Compound; Symmetry; System; Functional; Remark; Activation energy of diffusion at a fixed vacancy concentration [eV]
cubic scandium trialuminide (Al3Sc); Pm-3m, no. 221; vacancy-assisted Zr migration, initial configuration Zr on Al site plus V(Al), ground-state pair has Zr shifted to the Sc site; optB86b-vdW on r2SCAN geometries; "the same calculation in r2SCAN missed its lab check; an upper bound"; 0.94